First-principles data

crystal, case, functional, remark, result
α-cristobalite SiO2(101) with a single-silanol density of 4.9 nm⁻², "band of the bend of OH bonded to Si (mixed with the motion of the slab's own bonds; Si-O stretch of OH bonded to Si; 2 modes per cell) at the reacting site before the step O-H* + SiH2I2 → O-SiH2I* + HI, 1.6 nm² cell", r2SCAN+rVV10, such values missed their lab check in r2SCAN+rVV10, harmonic frequency ω of the band's lowest-frequency mode 957 cm^-1; harmonic vibrational frequency of the band's highest mode 983 cm^-1
otherwise hydrogen-saturated 2×1 silicon (001) surface, "band of the rock of SiH3 bonded to Ge (4 modes per cell) at the reacting site after the step Si2H6(g) → SiH3* + SiH3* (at neighbouring atoms of two dimers in one row (bare Ge and bare Ge)), 2.4 nm² cell", r2SCAN+rVV10, the product may have lower forms, harmonic frequency ω of the band's lowest-frequency mode 507 cm^-1; harmonic vibrational frequency of the band's highest mode 523 cm^-1
β-Si3N4(0001) with NH2 and NH coverages of 6.0 and 6.0 nm⁻², "band of the Si-N stretch of NH2 bonded to Si (mixed with the motion of the slab's own bonds; 2 modes per cell) at the reacting site before the step N-H* + HfCp(NMe2)3 → N-Hf(C5H5)(NMe2)2* + HNMe2, 1.5 nm² cell", r2SCAN+rVV10, such values missed their lab check in r2SCAN+rVV10, "harmonic frequency ω of the band's lowest-frequency mode 833 cm^-1; harmonic vibrational frequency of the band's highest mode 841 cm^-1; band position in the harmonic approximation with the electric vector perpendicular to the surface 841 cm^-1; infrared absorption wavenumber (harmonic approx., in-plane field) 835 cm^-1"
(2×1)-reconstructed Ge(100) surface with each dimer capped by one SH and one H and all SH on the same side of the row, "band of the bend of SH bonded to Ge (4 modes per cell), 1.3 nm² cell", r2SCAN+rVV10, -, harmonic frequency ω of the band's lowest-frequency mode 697 cm^-1; harmonic vibrational frequency of the band's highest mode 753 cm^-1